Simulation summary

Calculations on charge-compensated Be-doped HfO$_2$, space group Pbcn (No. 60), 3.12% cation-site doping, 1.56% of O sites vacant (0% biaxial strain relative to the polar phase's (001) plane, lowest-energy orientation for this phase, one Hf$_{31}$BeO$_{63}$ SQS cell) with r2SCAN+rVV10 yield a Bader charge of Be (average) of 1.76 e, a Bader charge of Hf (average) of 2.74 e and a Bader charge of O (average) of -1.38 e.